Q: What does HSE06 on r2SCAN geometries give for a Zn atom (bonded to 4 O; 3.34 Å from the defect) at interstitial H (charge -1; as H on metal; nearest metals Ga at 1.5 Å, Zn at 2.8 Å, Zn at 2.9 Å, Ga at 3.1 Å and Ga at 3.2 Å) in amorphous Ga-Zn mixed oxide with a molar Ga-to-Zn ratio of 1:1 (remark: such values missed their lab check; a learned potential made the glass; usually not the lowest form at this charge)?
A: The zinc-67 quadrupolar coupling C_Q is -25.1 MHz.

Task: estimate the DFT (r2SCAN) result for amorphous 1:4:1 indium-gallium-zinc oxide (without defects) (remark: such values missed their lab check; a learned potential made the glass).
Answer: mean ¹⁷O QCC magnitude (C_Q, average of 8 quenched configurations) 4.56 MHz, mean ¹⁷O QCC magnitude (C_Q, lowest of 8 quenched configurations) 4.30 MHz, highest per-sample mean magnitude of the ¹⁷O nuclear quadrupole coupling constant C_Q across 8 quenched samples 4.87 MHz, 1σ quench-to-quench scatter of the mean absolute C_Q of ¹⁷O (8 quenched samples) 0.18 MHz, mean size of the quadrupole coupling C_Q of ⁶⁷Zn, mean over 8 quenched samples 23.1 MHz and mean size of the quadrupole coupling C_Q of ⁶⁷Zn, lowest of 8 quenched samples 18.5 MHz

Q: What does PBEsol (partly with r2SCAN force constants) + T-matrix give for the Cd_{Si} defect in 3C-SiC (+1 charge state with 3 unpaired e⁻) (remark: not checked against measurements; the defect's scattering is probably a little low; a charged defect's resonance can depend on the cell's size; leaves out scattering by the defect's spin or reorientation; from a small supercell, whose images affect the defect strongly; sensitive to a small gap between the defect's levels)?
A: The lowest-lying phonon scattering resonance frequency, phase-shift derived, sharp or broad is 3.7 THz.

Q: What does ωB97M-V/C-PCM//B3LYP-D4 with no outer waters give for the complex formation equilibrium [Fe(H2O)6]³⁺ + C4H13N3 ⇄ [Fe(C4H14N3)(OH)(H2O)3]³⁺ + 2 H2O in aqueous medium (ligand, in any protonation state: diethylenetriamine) (remark: the same calculation in ωB97M-V/SMD missed its lab check)?
A: The binding constant expressed as log10 K at 25 °C is 34.3.